First-principles data

When the reaction C2H4* → CH2CH* + H* on Mo(321) is calculated with RPBE//rev-vdW-DF2 (remark: not checked against measurements), the ΔE_rxn (species adsorbed separately) is -0.50 eV.